Cu1 P1 Y1 (I41md, no. 109) | rev-vdW-DF2 | density of electronic states g(E) within roughly 0.4 eV on either side of the Fermi level 0.417 states/eV per atom
Ca3 Cu2 Ga9 (C2/m, no. 12) | AM05 | density of electronic states g(E) within roughly 0.4 eV on either side of the Fermi level 0.266 states/eV per atom
Al1 Rh2 W1 (P4/mmm, no. 123), point defect Rh_Al^{0}, 32-atom cell | r2SCAN | density of electronic states g(E) within roughly 0.4 eV on either side of the Fermi level 0.473 states/eV per atom
tantalum monoboride (Cmcm, no. 63), point defect Cl_B, 25% Cl | SCAN | density of electronic states g(E) within roughly 0.4 eV on either side of the Fermi level 0.342 states/eV per atom